Computed values

When Be3As2 (space group P4_2/nmc, no. 137) is calculated with HSE06, the calculated band-gap energy is 1.18 eV. We ran DD-RSH-CAM with spin-orbit coupling on tetragonal TlInTe2 (space group I4/mcm) and found that its calculated band-gap energy is 0.84 eV. Experimentally, it has a band gap of 0.86 eV (indirect). When AgAsO3 (space group R-3) is calculated with HSE06, the calculated band-gap energy is 2.21 eV. When LaBiF6 (space group P-6m2, no. 187) is calculated with HSE06, the calculated band-gap energy is 7.02 eV.